Computed values

At the GGA-PBE level, ordered Cd₀.₅Zn₀.₅Se (P3m1) shows a relative energy vs. the Pmc21 polymorph of 15.65 meV per atom.